Simulation summary

We ran PET-OMat-S (machine-learned potential) on rhombohedral Ga3Zn3Ag2 [R32] and found that its elastic constant C44 is 21.23 GPa, its Poisson's ratio (Hill average) is 0.389, its longitudinal speed of sound in a polycrystal is 3.411 km/s, its transverse speed of sound in a polycrystal is 1.454 km/s and its elastic Debye temperature is 190.4 K.
We ran MACE-MPA-0 (machine-learned potential) on tetragonal PbAg4Au4 [I4/mmm] and found that its elastic constant C44 is 23.90 GPa, its Poisson's ratio (Hill average) is 0.412, its longitudinal speed of sound in a polycrystal is 2.709 km/s, its transverse speed of sound in a polycrystal is 1.046 km/s and its elastic Debye temperature is 131.8 K.
We ran MACE-MPA-0 (machine-learned potential) on tetragonal Bi2NiRuTi2 [I-42d] and found that its elastic constant C44 is 24.94 GPa, its Poisson's ratio (Hill average) is 0.375, its longitudinal speed of sound in a polycrystal is 4.155 km/s, its transverse speed of sound in a polycrystal is 1.857 km/s and its elastic Debye temperature is 231.0 K.
We ran SevenNet-l3i5 (machine-learned potential) on tetragonal Cu5Ir3 [P4mm] and found that its elastic constant C44 is 82.91 GPa, its Poisson's ratio (Hill average) is 0.347, its longitudinal speed of sound in a polycrystal is 4.108 km/s, its transverse speed of sound in a polycrystal is 1.990 km/s and its elastic Debye temperature is 281.2 K.